r2SCAN predicts that o-HfO₂ (Pca2₁, polar) (biaxial strain -2% in the (101) film plane, domain-wall-free switching through Pbcm with oxygen anions penetrating the cation planes) (remark: the same calculation in r2SCAN+rVV10 missed its lab check; real films switch at far lower fields) has an intrinsic switching field from the maximum slope of the energy path, forward of 16.8 MV/cm and an intrinsic E_c from the steepest slope of the path (backward) of 16.8 MV/cm.
r²SCAN+rVV10 gives Ga-substituted wurtzite Al₀.₆₇Sc₀.₃₃N (16.7% cation-site substitution) ((0001) film with ε_xx = ε_yy = +3% in the film plane, one Al₂₄Sc₁₆Ga₈N₄₈ SQS supercell, all dipoles reversed together via the layered hexagonal structure) (remark: this method missed its lab check; real films switch at far lower fields) an intrinsic switching field from the maximum slope of the energy path, forward of 12.8 MV/cm and an intrinsic E_c from the steepest slope of the path (backward) of 12.6 MV/cm.